[harmonic transition-state theory on RPBE//rev-vdW-DF2] the reaction SiCl3OC(CH3)(CHC(CH3)(O))* → acac* + SiCl3* on Si-terminated MnP-type RhSi(011) (axes b < a < c), acac: acetylacetonate: log10 of the backward rate constant in s⁻¹ (300 °C, per site at unit coverages) = -1.2, log10 of the reaction probability per collision from the gas (300 °C) = -18.6
[r2SCAN] InGaZnO4 quenched into the amorphous state at 270 K ps⁻¹, Zn atom (bonded to 5 O; 3.55 Å from the defect) at interstitial H (charge +1; as a hydroxyl; nearest metals Ga at 2.3 Å, In at 2.5 Å, Ga at 2.5 Å, Zn at 2.6 Å and Ga at 2.7 Å) (remark: not checked against measurements; a learned potential made the glass; without the cell's charged background, about 0.2 eV higher per unit of positive charge; with the core hole its sign may differ): initial-state Zn 1s binding-energy shift (relative to its element's mean in the defect-free film) = 0.28 eV, initial-state Zn 1s binding-energy shift (relative to the same atom without the defect) = 0.09 eV
[ωB97M-V//ωB97X-D3(BJ)] O loss from ReOF5⁺ to give ReF5⁺ in the gas phase (remark: not checked against measurements): dissociation energy at 0 K = 2.12 eV
[r2SCAN+rVV10] 2-ML-thick Ni film grown pseudomorphically on Cu(100) (remark: the added element's arrangement is assumed): work function = 5.03 eV